Simulation summary

At the r²SCAN level, the Cu_Si substitutional defect at the (114) symmetric [1-10]-tilt grain boundary in C11b WSi2 (solute coverage of one atom per 0.82 nm²) (remark: not checked against measurements) shows a free-surface segregation energy from a substitutional site in bulk WSi2 (negative if bound) (solute left where the cleavage finds it) of -0.05 eV.